According to hybrid DFT (HSE06), Be5STe4 in R3m (+2% biaxial strain in the (10-10) plane, other dimensions held) has a theoretical smallest direct gap of 2.566 eV, an energy relative to the unstrained cell of 8.095 meV/atom and a mean in-plane stress, positive in tension of 2.998 GPa. At the hybrid DFT (HSE06) level, HfNbC in Fmmm shows a volume of 13.7 Å³/atom. At the vdW-DF-cx level, HfNb$_2$Se$_6$ in P-31m shows a volume of 22.0 Å³/atom. At the optB88-vdW level, LaHCl$_2$ in R3m (remark: without LO-TO splitting) shows a highest zone-center phonon frequency of 1095 cm-1. According to r2SCAN-L, Ru$_2$Al$_3$ in I4/mmm (+2% uniaxial strain along [100]) has a density of states within about 0.2 eV of the Fermi level of 0.264 states/eV per atom, an energy relative to the unstrained cell of 4.249 meV/atom and a uniaxial stress, positive in tension of 4.804 GPa. According to AM05, Mg$_2$AsP$_7$ in P1 has a volume of 20.1 Å³/atom. According to DFT (r2SCAN), CrAu$_2$ in Fmmm has a density of states within about 0.4 eV of the Fermi level of 0.400 states/eV per atom and a largest spin moment on one atom of 3.770 μB. At the hybrid DFT (HSE06) level, Sr$_4$P$_2$ClBr in P2/m shows a theoretical smallest direct gap of 2.238 eV. At the PBEsol+SOC level, Cu$_6$SnSb in Fm-3m (on the lattice of Rh6SnSb) shows a density of states within about 0.2 eV of the Fermi level of 0.303 states/eV per atom. At the DFT (r2SCAN) level, stannite-type Cu$_2$ZnSiTe$_4$ (at 1.5 GPa) shows a theoretical smallest direct gap of 0.655 eV. Experiment gives Cu2ZnSiTe4 (stannite, I-42m) at ambient pressure a band gap of 1.47 eV (300 K, direct). At the r2SCAN+D3(BJ) level, Lu$_2$Hf$_2$O$_5$Se$_2$ in I4/mmm (on the lattice of La2Hf2O5Se2) shows a static dielectric constant of 32.5. According to DFT-LDA, KIrS2 in R-3m has a density of states within about 0.2 eV of the Fermi level of 0.262 states/eV per atom and a mean Fermi velocity of 2.342 10⁵ m/s.